Calculated properties

Li2ThAs2 in P-3m1 by a calculation of effective masses (r2SCAN on HSE06's structure, without spin-orbit coupling) → mean hole mass 0.73 mₑ, density-of-states mass of the electrons 1.99 mₑ, electron mass in the lightest direction 0.60 mₑ, electron mass in the heaviest direction 0.95 mₑ, electrons' distance to the next band at their edge 1.06 eV, density-of-states mass of the holes 1.88 mₑ
Hg2Ta3S6 in Amm2 by r2SCAN+rVV10, for the best-conducting or the mean polarisation → energy of the lowest plasmon for the best-conducting or the mean polarisation 1.83 eV
LiBO2 in P21/c by r²SCAN → density 2.24 g/cm³, energy above competing phases 16 meV/atom, cohesive energy 5.91 eV/atom; vs measured: density = 2.18 g/cm³
WMnP2 in P-3m1 by r2SCAN, from the Fermi surface → mean plasma frequency 3.59 eV
KTaMoO6 in R3m by LDA → magnetic moment 0.00 μB per atom
Ag2YBiS4 in R-3m by HSE → calculated least direct gap 2.04 eV
Ho4O5Cl2 in R-3m by r2SCAN+D4 → static dielectric constant 10.7
LiSrSb in P-62m by r2SCAN, averaged at 300 K → mean hole mass 0.32 mₑ